Calculated properties

According to r²SCAN, single hydrogen atom at an oxygen vacancy site in amorphous In-Ga-Zn oxide, cation ratio In:Ga:Zn = 3:1:2 (Fermi level at the conduction-band minimum, relative to ½O2 and ½H2) (remark: a learned potential made the glass; not checked against measurements; some of its traps are shallow in r2SCAN, and may ionise in a larger cell) has a formation energy standard deviation among defect sites, charge -1 of 0.53 eV.

According to rev-vdW-DF2, atomic H adsorbed on Ru(0001) precovered with 1.9 chd per nm² (1.59 nm² cell, chd: 1,3-cyclohexadiene) has a total net Bader charge summed over the adsorbate atoms of -0.28 e, a work function change upon adsorption, ΔΦ of -0.05 eV and a highest harmonic vibrational frequency of the adsorbate of 1108 1/cm.

According to PBEsol on r2SCAN geometries, cobalt interstitial migration in molybdenum hemicarbide (No. 60) (b > c > a) (remark: not checked against measurements; a lower path may be missing) has an E_m in the (010) plane of 1.11 eV, an activation energy for migration in three dimensions of 1.36 eV and a solution energy at the highest saddle point, relative to bulk Co of 4.39 eV.

According to HSE06-D3(BJ)//r2SCAN+rVV10 with a CCSD(T) cluster correction, the etch step (*Si)3SiH + Cl2(g) → (*Si)3SiCl + HCl(g) (Cl2 replacing H) on Si(111) with a full layer of H, one on each top Si atom (1.15 nm² surface cell) (remark: not checked against measurements) has a binding energy of the reactant on the surface before reaction (negative if bound) of -0.16 eV, an E_rxn, isolated reactants to isolated products of -2.82 eV, a reaction energy with products still adsorbed, relative to the separated reactants of -2.94 eV and a reaction energy of the product desorption step of 0.12 eV.

At the r2SCAN-D4//ωB97X-D3(BJ) level, the gas-phase ion-pair formation e⁻ + Hf(MeCp)Me → Hf(MeCp)⁺ + CH3⁻ + e⁻ (remark: not checked against measurements; a ground state's spin is unsure) shows a thermochemical threshold at 0 K of 8.90 eV.

According to r2SCAN+rVV10, the reaction HfCp(NMe2)3 → Hf(C5H5)(NMe2)2* + NMe2* (opening one of the surface's Si-O bonds; HfCp(NMe2)3 = (cyclopentadienyl)tris(dimethylamido)hafnium) on a-SiO2 substrate with 4.1 Si-CH3 sites per square nanometre (1.45 nm² supercell) (remark: not checked against measurements; may include the release of crowding strain; one patch of a glass that a learned potential made; the slab may have a lower form) has a ΔE_rxn (separated reactants → adsorbed products) of -0.39 eV.

At the HSE level, a-InSnO_x (In:Sn = 5:1) (remark: a learned potential made the glass; not checked against measurements) shows a relative contribution of In orbitals to the bottom conduction state of 40 %, a relative contribution of Sn orbitals to the bottom conduction state of 7 % and a relative contribution of O orbitals to the bottom conduction state of 53 %.

According to r²SCAN, an O atom (bonded to 2 Ga and 1 Zn; 1.85 Å from the defect) at interstitial H (charge +1; as a hydroxyl; nearest metals In at 2.5 Å, Zn at 2.6 Å, In at 2.6 Å, Zn at 2.7 Å and Ga at 2.9 Å) in amorphous InGaZnO4 of low density (5.53 g/cm³) (remark: such values missed their lab check; a learned potential made the glass; includes a lasting rearrangement of the glass) has a C_Q (e²qQ/h) of ¹⁷O of 4.77 MHz and a η (EFG) of 0.36.

According to PBE0-D3(BJ)//ωB97X-D3(BJ), the gas-phase ion-pair formation e⁻ + MeSO3H → CH2SO2OH⁺ (as loosely held pieces) + H⁻ + e⁻ (parent molecule: methanesulfonic acid) (remark: not checked against measurements; DFT may falsely share the charge between the ion's pieces) has a thermochemical threshold at 0 K of 10.76 eV.

According to CCSD(T)//ωB97X-D3(BJ), gaseous ZrCl(OH)3 (name: chlorotrihydroxozirconium) (remark: not checked against measurements; the ion is at best metastable; a dipole-bound anion wouldn't show in this basis) has an adiabatic electron affinity of -0.02 eV.

At the r2SCAN+rVV10//rev-vdW-DF2 level, Al(C2H5)3 on the mixed aluminum/scandium-terminated Al3Sc (111) surface (remark: the same calculation in rev-vdW-DF2 missed its lab check on binding energies) shows a ΔG of adsorption at 200 °C and a pressure of 10 Pa, harmonic adsorbate model of -0.08 eV, a ΔG of adsorption at 300 °C and a pressure of 10 Pa, harmonic adsorbate model of 0.21 eV and a ΔG of adsorption at 400 °C and a pressure of 10 Pa, harmonic adsorbate model of 0.50 eV.

According to r²SCAN, diffusion of the Pd_Mo-V_Mo complex in body-centered cubic molybdenum (path: the lowest for long-range travel) (remark: the same calculation in PBEsol missed its lab check) has a migration volume (positive if pressure raises the barrier) of 0.4 Å³, a dE_m/dε for in-plane biaxial strain, (110) plane (ε > 0 in tension, min. over orientations) of -73 meV/%, a strain derivative of the migration barrier for biaxial strain in the (110) plane (tensile positive), maximum over orientations of 58 meV/% and a slope of the hopping barrier versus tensile strain for uniaxial loading along [100] of -3 meV/%.

At the GGA-PBEsol level, a single Cu adatom on a single pseudomorphic layer of Pd on W(110) (remark: not checked against measurements; the added element's arrangement is assumed) shows a lowest hopping diffusion barrier of 0.298 eV.

According to HSE, polar orthorhombic (Pca21) Hf0.5Zr0.5O2 with Y on 6.25% of the cation sites, Ge on 3.12% of the cation sites and compensating vacancies on 1.56% of the O sites (stress-free, one quasi-random Zr15Hf14Y2GeO63 cell, single domain, axis 1 the long one and 3 along the polarization as counted from fluorite) (remark: not checked against measurements) has a piezoelectric coefficient d31 of -3.4 pm/V, a piezoelectric coefficient d32 of -1.9 pm/V, a piezoelectric coefficient d15 of -1.4 pm/V and a piezoelectric coefficient d24 of 8.4 pm/V.

At the detailed balance with unit sticking on r2SCAN+rVV10//rev-vdW-DF2 level, Al(C2H5)3 on the mixed aluminum/rhodium-terminated RhAl (110) surface (remark: the same calculation in rev-vdW-DF2 missed its lab check on binding energies) shows a log10 of the desorption rate constant in s⁻¹ at 200 °C of -1.6, a log10 of the desorption rate constant in s⁻¹ at 300 °C of 2.0 and a log10 of the desorption rate constant in s⁻¹ at 400 °C of 4.5.

According to r²SCAN, an H atom (neighbours Zn at 1.71 Å (which has 3 O), Zn at 1.75 Å (3 O); nearest O at 2.94 and 3.08 Å) at an O vacancy holding one H (charge +1; as H on metal; the missing O was bonded to 4 Zn; nearest metals Zn at 1.8 Å, Zn at 2.0 Å, Zn at 2.5 Å, Zn at 3.0 Å and Ga at 3.0 Å) in a-Ga-Zn-O (cation ratio Ga:Zn = 1:2) (remark: such values missed their lab check, which had only other elements; a learned potential made the glass) has a ²H quadrupole coupling constant C_Q of 0.058 MHz and a η (EFG) of 0.25.